DFT results

According to HSE06 on r²SCAN geometries, an O atom (bonded to 2 In and 2 Zn at 2.00 to 2.15 Å) in amorphous InGaZnO4 quenched at 3 K/ps (defect-free, quenched sample 5) (remark: such values missed their lab check; a learned potential made the glass) has a quadrupole coupling C_Q of ¹⁷O of -4.63 MHz.